DFT results

Formula & Symmetry & Case & Theory & Result \\
\hline
CrPd$_2$Au & P4/mmm, no. 123 & substitutional nickel impurity at the chromium site (NiCr), 1 of 8 replaced & r2SCAN & a 3.991 Å; c-axis length 3.859 Å; mean distance between the dopant and its 12 nearest neighbours 2.773 Å; relative change in volume per atom -0.442 % \\
Y2PdAu3Ga4 & C222 & - & r2SCAN & a 5.965 Å; cell parameter along the b axis 5.972 Å; c-axis length 10.79 Å \\
Ta2AuAl & P4/mmm & Hg substituting for Al, 1 in 8 & r2SCAN & a 2.869 Å; c-axis length 8.260 Å; mean distance between the dopant and its 12 nearest neighbours 2.886 Å; relative change in volume per atom 1.055 % \\
L21 ScNi$_2$In & - & - & r2SCAN & a 6.222 Å \\